DFT results

Crystal; Symmetry; Case; Theory; Result
MoSeTe; P3m1; -; r2SCAN+rVV10; atomic volume 23.0 A^3/atom
Zr₄VB₃N₂; R-3m; on the lattice of Zr4VC3N2; PBEsol+DMFT; "highest long-lived on-site d-electron moment in the paramagnetic (PM) phase 0.036 Bohr magnetons; maximum instantaneous local moment of a d shell 1.649 Bohr magnetons; quasiparticle mass enhancement 1.040"
CdHg₂Zn₂Se₅; R3m; -; PBEsol; formation enthalpy -0.43 eV atom⁻¹
GaAlPAs; Pmm2; -3% biaxial strain in the (001) plane; sX-LDA; calculated lowest direct band-gap energy E_dir 1.841 eV